Q: What does GW (G₀W₀@r2SCAN) give for SiC2 in No. 33?
A: The computed Eg is 3.28 eV.